Formula, System, Method, Remark, Result
clean a-Al2O3 surface, "reaction Mo(PhEt)2 → Mo(PhEt)* + PhEt (Mo(PhEt)2 = bis(ethylbenzene)molybdenum), slab cell with a surface area of 1.11 nm²", r2SCAN+rVV10, not checked against measurements; one patch of a glass that a learned potential made, E(separated products) − E(separated reactants) 0.04 eV
a-HfO2 with a surface OH coverage of 6.7 per nm², "reaction GaCl3 → GaCl2* + Cl*, slab cell with a surface area of 1.19 nm²", r2SCAN+rVV10, not checked against measurements; one patch of a glass that a learned potential made; other bonds change too, reaction energy from the separated reactants to the adsorbed products -2.12 eV
a-SiO2 with a surface OH coverage of 4.1 per nm², "reaction [C8H18O3P]* + Mo(CO)6 → [C8H18O3P]Mo(CO)5* + CO at a full inhibitor layer of octylphosphonic acid (bound by OctPO3H2 + OH* → PC8H18O3* + H2O; 4.1 per nm²), slab cell with a surface area of 1.45 nm²", optB88-vdW//r2SCAN+rVV10, not checked against measurements; one patch of a glass that a learned potential made; the slab has a lower form, reaction energy from the separated reactants to the adsorbed products 2.51 eV; E(separated products) − E(separated reactants) 2.23 eV
"O-Ru(EtCp)*-modified a-Ta2O5 (4.7 OH per square nanometre), the chemisorbed product of O-H* + Ru(EtCp)(dmpd) → O-Ru(EtCp)* + Hdmpd", "reaction Ru(EtCp)* + H2 → RuH* + EtCpH, in-plane cell area 1.27 nm², pressure of the gas 10 Pa", transition-state theory on r2SCAN+rVV10, "not checked against measurements; a bond of the adsorbed molecule is much longer than in the gas; from a constrained structure, not a true saddle; one patch of a glass that a learned potential made; the precursor's own reaction is doubtful; the slab has a lower form; with estimated vibrations", "log10 of the frequency factor for reaction of the adsorbed molecule in s⁻¹ at 250 °C 13.0; lg(k/s⁻¹) for the reaction starting from the adsorbed state, 250 °C 5.0"
clean C54-TiSi2(001) surface, "reaction Ru(PhEt)(Et-chd) → C16H21Ru* + H* (by C-H scission, with further changes of bonds; Ru(PhEt)(Et-chd) = (1-ethyl-1,4-cyclohexadiene)(ethylbenzene)ruthenium), in-plane cell area 1.57 nm², pressure of the gas 10 Pa", transition-state theory on optB88-vdW//r2SCAN+rVV10, r2SCAN+rVV10 missed its lab check on sticking probabilities; a lower path may exist; crowded by its periodic images; other bonds change too; the slab has a lower form, log10(k_rev/s⁻¹) at 250 °C 10.4; log10 γ (γ = reaction probability per collision) at 250 °C 0.0
pristine W(110), "reaction [C7H5O2]* + Hf(NMe2)4 → NMe2* + [C7H5O2]Hf(NMe2)3* (Hf(NMe2)4 = tetrakis(dimethylamido)hafnium) at a full inhibitor layer of benzoic acid (bound by PhCOOH → C7H5O2* + ½ H2; 2.0 per nm²), in-plane cell area 1.48 nm², pressure of the gas 10 Pa", transition-state theory on r2SCAN+rVV10, not checked against measurements; with estimated vibrations, "log10 of the frequency factor for reaction of the adsorbed molecule in s⁻¹ at 250 °C 8.5; lg(k/s⁻¹) for the reaction starting from the adsorbed state, 250 °C -14.0"
pristine Co(0001), "reaction [C4H7O]* + Ru(tmm)(CO)3 → [C4H7O]Ru(tmm)(CO)2* + CO (Ru(tmm)(CO)3 = tricarbonyl(trimethylenemethane)ruthenium) at a full inhibitor layer of butanal (bound by butanal → C4H7O* + ½ H2; 6.1 per nm²), slab cell with a surface area of 1.47 nm²", r2SCAN+rVV10, "not checked against measurements; from a constrained structure, not a true saddle", TS energy relative to separated reactants 6.31 eV; activation energy from the adsorbed state 6.68 eV
bare Mo(110), "reaction C11H19O2* + H2 → Hthd + H* at a full inhibitor layer of 2,2,6,6-tetramethyl-3,5-heptanedione (enol) (bound by Hthd → C11H19O2* + ½ H2; 1.3 per nm²), 1.54 nm² cell, gas at 10 Pa", transition-state theory on rev-vdW-DF2//r2SCAN+rVV10, r2SCAN+rVV10 missed its lab check on layers' densities and losses; a bond of the adsorbed molecule is much longer than in the gas; a higher saddle may lie on the way, "Arrhenius activation energy of the reaction from the adsorbed state at 250 °C 1.03 eV; lg(k/s⁻¹) for the reaction starting from the adsorbed state, 250 °C 2.4"
"Si0.5Ge0.5(100) surface with each dimer's Si bearing OH and its Ge bearing H, on alternate sides of the dimer row", "reaction O-H* + Ru(EtCp)2 → O-Ru(EtCp)* + EtCpH (Ru(EtCp)2 = bis(ethylcyclopentadienyl)ruthenium), slab cell with a surface area of 1.22 nm²", rev-vdW-DF2//r2SCAN+rVV10, not checked against measurements; one random arrangement of the alloy, "reaction energy from the separated reactants to the adsorbed products 0.33 eV; E(separated products) − E(separated reactants) 1.96 eV; ΔE_rxn (separated reactants → separated products, surface annealed) 1.35 eV; desorption energy of the gaseous by-product 1.63 eV"
"(0001) surface of wurtzite CoO bearing 5.7 bridging OH groups per square nanometre, representing cobalt native oxide", "MoCl5 adsorbed on a full inhibitor layer of 3-hexyne (bound by hexyne + H* → C6H11*; 2.8 per nm²), slab cell with a surface area of 1.40 nm²", transition-state theory on HSE06-D3(BJ)//r2SCAN+rVV10, "not checked against measurements; its electronic state is in doubt; the adsorbed precursor is ionized, so this holds only at about one per cell; with estimated vibrations", "E_a(molecular desorption, 400 °C) in the Arrhenius rate law 0.46 eV; lg(k_des/s⁻¹), molecular desorption, T = 250 °C 12.1; lg(k_des/s⁻¹), molecular desorption, T = 400 °C 13.1"
clean TiN(100), "H2 adsorbed on a full inhibitor layer of N,N-dimethylaniline (bound by PhNMe2 → C8H10N* + ½ H2; 2.2 per nm²), in-plane cell area 1.78 nm², pressure of the gas 10 Pa", transition-state theory on rev-vdW-DF2//r2SCAN+rVV10, r2SCAN+rVV10 missed its lab check on layers' densities and losses, "log10 of the equilibrium fractional coverage by the intact molecule at 250 °C, ignoring reactions -7.6"
bare Cu(111), "reaction TiBr4 → TiBr3* + Br* at a full inhibitor layer of aniline (bound by aniline → C6H6N* + ½ H2; 5.4 per nm²), less one molecule per cell,, 1.48 nm² cell, gas at 10 Pa", transition-state theory on optB88-vdW//r2SCAN+rVV10, "not checked against measurements; an inhibitor lifts off the surface, over an unknown barrier; from a constrained structure, not a true saddle; includes a rearrangement of the surface; the inhibitors move aside, over an unknown barrier; the top may be a constrained point on the way into the layer; with estimated vibrations", "lg(k/s⁻¹) for the reaction starting from the adsorbed state, 400 °C 4.5"
bare Ru(0001), "reaction Ir(acac)3 → C15H20IrO6* + H* (by C-H scission; Ir(acac)3 = tris(acetylacetonato)iridium) at a full inhibitor layer of (dimethylamino)trimethylsilane (bound by SiMe3(NMe2) → SiC5H14N* + ½ H2; 1.9 per nm²), less one molecule per cell,, 1.57 nm² cell", rev-vdW-DF2//r2SCAN+rVV10, not checked against measurements, "TS energy relative to separated reactants -0.76 eV; activation energy from the adsorbed state 0.05 eV; ΔE_TS, inhibited minus uninhibited surface, each at its best site 1.69 eV; reaction energy from the separated reactants to the adsorbed products -1.15 eV"
amorphous TiO2 with 4.1 OH per nm² plus the O-MoOCl3* groups left by O-H* + MoOCl4 → O-MoOCl3* + HCl, "reaction MoOCl3* + H2 → MoHOCl2* + HCl, slab cell with a surface area of 1.46 nm²", r2SCAN+rVV10, not checked against measurements; one patch of a glass that a learned potential made, reaction energy from the separated reactants to the adsorbed products 0.64 eV; E(separated products) − E(separated reactants) 1.02 eV; desorption energy of the gaseous by-product 0.38 eV
"amorphous WO3 slab with a surface OH density of 4.1 per nm², modeling the native oxide on tungsten", "H2O adsorbed on a full inhibitor layer of butylphosphonic acid (bound by BuPO3H2 + OH* → PC4H10O3* + H2O; 1.4 per nm²), in-plane cell area 1.46 nm², pressure of the gas 10 Pa", transition-state theory on ωB97M-V//r2SCAN+rVV10, r2SCAN+rVV10 missed its lab check on layers' densities and losses; one patch of a glass that a learned potential made, "log10 of the equilibrium fractional coverage by the intact molecule at 250 °C, ignoring reactions -7.1"
"NH2/NH3-terminated AlN(0001), with NH2 on 3/4 and NH3 on 1/4 of the topmost Al atoms", "reaction N-H* + Si(nPr)(OMe)3 → N-Si(nPr)(OMe)2* + MeOH (Si(nPr)(OMe)3 = trimethoxy(propyl)silane), in-plane cell area 1.00 nm², pressure of the gas 10 Pa", transition-state theory on r2SCAN+rVV10, "this method missed its lab check on sticking probabilities; a higher saddle may lie on the way; an unconfirmed saddle; from a constrained structure, not a true saddle; the polar slab has an unscreened field", "log₁₀ of the net reaction rate per surface site (s⁻¹) at 150 °C, side reactions ignored -20.3; log₁₀ of the net reaction rate per surface site (s⁻¹) at 250 °C, side reactions ignored -17.4; log₁₀ of the net reaction rate per surface site (s⁻¹) at 350 °C, side reactions ignored -15.5; log₁₀ of the net reaction rate per surface site (s⁻¹) at 450 °C, side reactions ignored -14.0"
"GaN(0001), with OH on three in four of the top Ga atoms and H2O on the rest", "reaction O-H* + Ru(EtCp)2 → O-Ru(EtCp)* + EtCpH (Ru(EtCp)2 = bis(ethylcyclopentadienyl)ruthenium), 1.05 nm² cell, gas at 10 Pa", transition-state theory on rev-vdW-DF2//r2SCAN+rVV10, this method missed its lab check on sticking probabilities; a lower path may exist; the polar slab has an unscreened field; the slab has a lower form, "Arrhenius activation energy of the reaction from the adsorbed state at 250 °C 2.43 eV; lg(k/s⁻¹) for the reaction starting from the adsorbed state, 250 °C -11.2; log10(k_rev/s⁻¹) at 250 °C 5.3; log10 γ (γ = reaction probability per collision) at 250 °C -23.4"
bare CoSi2(111) with the surface stacking sequence Si/Co/Si, "reaction MoCl5 → MoCl4* + Cl* at a full inhibitor layer of aniline (bound by aniline → C6H6N* + H*; 3.6 per nm²), in-plane cell area 1.10 nm², pressure of the gas 10 Pa", transition-state theory on rev-vdW-DF2//r2SCAN+rVV10, "not checked against measurements; an unconfirmed saddle; the adsorbed precursor is ionized, so this holds only at about one per cell; with estimated vibrations", "Arrhenius activation energy of the reaction from the adsorbed state at 400 °C 0.53 eV; lg(k/s⁻¹) for the reaction starting from the adsorbed state, 400 °C 7.3; base-10 logarithm of the per-site forward rate in s⁻¹ at 400 °C, assuming no reverse reaction 0.7"
Cu2O(100) with 5.6 bridging OH per nm² (a model of copper's native oxide), "reaction O-H* + HfCl4 → O-HfCl3* + HCl at a full inhibitor layer of 3-hexyne (bound by hexyne + H* → C6H11*; 2.8 per nm²), 1.43 nm² cell", r2SCAN+rVV10, an unconfirmed saddle, partial charge of the reacting O atom at the transition state from Bader analysis -1.22 e; partial charge of the reacting H atom at the transition state from Bader analysis 0.46 e; partial charge of the reacting Hf atom at the transition state from Bader analysis 2.55 e; partial charge of the reacting Cl atom at the transition state from Bader analysis -0.50 e
"amorphous MoO3, OH coverage 4.1 nm⁻² (native MoOx model)", "MoO2Cl2 adsorbed on a full inhibitor layer of acetic acid (bound by AcOH + OH* → C2H3O2* + H2O; 4.1 per nm²), less one molecule per cell,, slab cell with a surface area of 1.46 nm²", transition-state theory on ωB97M-V//r2SCAN+rVV10, not checked against measurements; a structure isn't fully relaxed; one patch of a glass that a learned potential made; the reference layer relaxed to a lower form; with estimated vibrations, "lg(k_des/s⁻¹), molecular desorption, T = 250 °C 12.2"
"Si(110), with one H on each top Si atom", "reaction Si-H* + Hf(MeCp)2Me(OMe) → Si-Me* + HfH(MeCp)2(OMe) (Hf(MeCp)2Me(OMe) = methoxo(methyl)bis(methylcyclopentadienyl)hafnium), 1.25 nm² cell", optB88-vdW//r2SCAN+rVV10, r2SCAN+rVV10 missed its lab check on barriers, activation energy from the adsorbed state 2.10 eV; TS energy relative to separated reactants 1.28 eV
4H-SiC(0001) slab with every top-layer silicon atom terminated by one hydrogen atom, "reaction Ru(tmm)(CO)3 → Ru(tmm)(CO)2* + CO (Ru(tmm)(CO)3 = tricarbonyl(trimethylenemethane)ruthenium), in-plane cell area 0.98 nm², pressure of the gas 10 Pa", transition-state theory on HSE06-D3(BJ)//r2SCAN+rVV10, not checked against measurements; on the hexagonally stacked one of this polytype's two terraces, "E_a,des of the gaseous product at 250 °C (Arrhenius) 0.08 eV; log10(k_des/s⁻¹) of the gaseous product at 250 °C 12.5"
clean NiAl(110), "MoF6 adsorbed, slab cell with a surface area of 0.92 nm²", rev-vdW-DF2//r2SCAN+rVV10, not checked against measurements; the adsorbed molecule has a nearly broken bond, "molecular E_ads, negative for exothermic adsorption -2.56 eV"
amorphous Si3N4 with 4.3 NH2 and 4.3 NH per 100 Å² of surface, "bis(ethylcyclopentadienyl)ruthenium adsorbed on a full inhibitor layer of 1,2-ethanedithiol (bound by ethanedithiol + NH2* → C2H5S2* + NH3; 3.4 per nm²), less one molecule per cell,, slab cell with a surface area of 1.16 nm²", transition-state theory on r2SCAN+rVV10, not checked against measurements; one patch of a glass that a learned potential made; the reference layer relaxed to a lower form; the slab has a lower form; with estimated vibrations, "E_a(molecular desorption, 250 °C) in the Arrhenius rate law 0.72 eV; log10 of the attempt frequency for molecular desorption in s⁻¹ at 250 °C 18.2; lg(k_des/s⁻¹), molecular desorption, T = 150 °C 9.7; lg(k_des/s⁻¹), molecular desorption, T = 250 °C 11.3; lg(k_des/s⁻¹), molecular desorption, T = 350 °C 12.4"